Calculated properties

compound & symmetry & method & result & experiment \\
\hline
alpha-gallium oxyhydroxide & Pnma, no. 62 & HSEsol & computed bandgap energy 5.65 eV & GaO(OH) (α, Pnma): optical gap 5.27 eV (direct allowed transition, sol-gel dip-coated film on quartz, UV-VIS absorption) \\
YHO & Pnma & r²SCAN & ΔH_f -2.50 eV/atom & - \\